Calculated properties

- ordered Rb₂S₀.₅Se₀.₅ (P4/mmm): GW (G0W0 from PBEsol) theoretical E_gap 3.27 eV
- Mn2Al2Ge (P-3m1): BEEF-vdW net magnetic moment μ 0.80 μB per atom
- ZrNiSi (P63mc), on the lattice of TiNiSi: GGA-PBEsol electrical resistivity at 300 K 28.9 uOhm cm
- SnCoCe₃ (Pm3̄m): r²SCAN (remark: doubtful) cell volume per atom 27.2 Å3/atom
- BAl₃Sb₄ (R3m), P = 1 GPa: LDA D(E) averaged from about 0.2 eV below to about 0.2 eV above E_F 0.034 states/eV per atom
- niobium(II) oxide (Pm3̄m): GGA-PBEsol softest optical mode frequency at q = 0 (negative if unstable) 163.8 cm⁻¹
- InYTe2 (R3m): vdW-DF2 (remark: without LO-TO splitting) highest phonon wavenumber at q = 0 (without LO–TO splitting) 157 cm⁻¹
- Rh₃Ca₂P (R3̄m): r²SCAN electrical resistivity at 300 K 35.8 uOhm cm
- Y3Se2SF3 (R32): WC directionally averaged hole effective mass (harmonic mean) 0.490 m0
- Rb2NaRhI4Br2 (C2/m): GGA-PBEsol formation energy per atom -1.19 eV per atom
- ordered Hg₀.₂₅Cd₀.₇₅Te (Pmm2): PET-MAD-S 1.6 (machine-learned potential) direction-averaged lattice contribution to the thermal conductivity at 300 K 1.649 W/(m·K), Tr(κ_L)/3 at 300 K with zero isotopic mass variance 1.656 W/(m·K)
- GaCdZr₄ (I422), uniaxial [110] strain of +1%: GGA-PBEsol cell volume per atom 20.8 Å3/atom